Simulation summary

When a sheet of ZrTiSe4 is calculated with DFT-PBEsol (remark: doubtful: the k-mesh, or the interpolation on it, may be too coarse), the WF is 5.3 eV.
Experiment gives Tc (P63/mmc) a = 2.738, c = 4.393 Å (hcp (Mg type), 298 K) and a density of 11.5 g/cm³ (hex). When hcp Tc (P6$_3$/mmc) is calculated with DFT-PBEsol, the cell parameter a is 2.723 angstrom, the c lattice constant is 4.351 angstrom, the calculated density is 11.64 g/cm³, the mean nearest-neighbour distance is 2.684 angstrom, the smallest first-neighbour distance of technetium is 2.684 angstrom and the largest Tc–ligand distance in the first coordination shell is 2.723 angstrom.
We ran GLLB-SC on tetragonal NaGaTe2 (I-42d) and found that its hole eff. mass (directional harmonic avg.) is 0.477 m_e.
When HfWO5 (C2/m) (Cm order with 71% unlike pairs) is calculated with DFT-PBEsol, the atomic volume is 14 A^3/atom.